DFT results

* H at an interstitial site in amorphous Ga-Zn oxide (Ga:Zn = 1:2 at. ratio), charge state q = +1, hydroxyl with r(O–Zn) = 1.97, 2.07, 2.08 Å and r(H···O) = 2.33 Å to the next O: DFT (r2SCAN) (remark: a learned potential made the glass; this method's wavenumbers just missed their lab check) O-H stretching vibration wavenumber without anharmonic correction 3626 cm^-1, r(O–H) 0.973 angstrom, net Bader charge of H 0.59 e
* gas-phase dissociative electron attachment e⁻ + SiEt(NMe2)2 → Si(NMe2)2 + C2H5⁻: ωB97M-V//ωB97X-D3(BJ) (remark: not checked against measurements) thermochemical threshold at 0 K 1.72 eV